Q: What does VASP (PBE, k-mesh) give for the neutral OV center in 3C-SiC with three back Ge atoms under (+2, +2, −1)% strain?
A: The zero-phonon line is 0.8682 eV, the Huang-Rhys factor S is 1.00 and the Stark dipole along z is -1.03 D.

Task: estimate the VASP (PBE, k-mesh) result for 3C-SiC:NV⁻ (cap Ge/Ge/Ge, strain ε = (−2%, −2%, 0%)).
Answer: zero-phonon line 0.9839 eV, radiative lifetime 104 ns and Stark dipole along z 1.85 D